A (001) slab of AuNi (C2/m, No. 12) (slab thickness = 4.3 Å) was studied in CHGNet 0.3.0 (machine-learned potential), where its surface energy per unit area equals 0.89 J m-2.